First-principles data

formula; space group; system; functional; remark; result
Cd3HgCl5Br3; Cm; -; MACE-MPA-0+D3(BJ) (machine-learned potential); without LO-TO splitting; highest optical phonon frequency at Γ 226 cm-1
SnGe(010) slab; P2_1/m; 4.4 Å layer with hydrogen surface passivation; DFT (LDA); -; CBM depth below vacuum 3.55 eV
In2AlP3; Imm2; -; PBE+D3(BJ); -; computed direct band gap 1.417 eV
L12 PdAu3; -; -; DFT (PBE); -; bulk modulus B0 147 GPa
rutile germania(001) slab; -; 7.2 Å thick; DFT (PBE); doubtful: it includes the strain energy of another functional's geometry; surface formation energy 2.05 J/m^2
Ta2NbN3(10-10) slab; P-62c; 9.1 Å thick; PET-MAD-S 1.6 (machine-learned potential); -; surface formation energy 3.07 J/m^2
Cu2NI; I-4m2; (100) surface, 3.5 Å film; PET-OMAD-S (machine-learned potential); -; surface formation energy 0.43 J/m^2
AlB2P2As; P3m1; -; SevenNet-l3i5 (machine-learned potential); "doubtful: it relaxed to a cell whose proportions differ from the given one's by over 8%; without LO-TO splitting"; highest optical phonon frequency at Γ 763 cm-1
Cu2InAlO4; P-3m1; (10-10) surface, 13.5 Å film; DFT (PBE); -; "mean nearest-neighbour distance 1.904 Å; slab thickness d between the centres of the outermost atoms 13.35 Å; smallest interatomic separation 1.832 Å"
Si5C3(010) slab; Cm; 6.4 Å thick; vdW-DF-C09; -; ionisation energy 4.74 eV
Ti3V2Si3; P6_3/mcm; Cr substitutional on vanadium, 1/8 substitution; DFT (PBEsol); -; electronic density of states near the Fermi level (within about 0.4 eV) 0.692 states/eV per atom
Hf3Zr2N5; R-3m; Sc substitutional on Zr, 16.7% Sc-doped; DFT (PBEsol); -; electronic density of states near the Fermi level (within about 0.4 eV) 0.286 states/eV per atom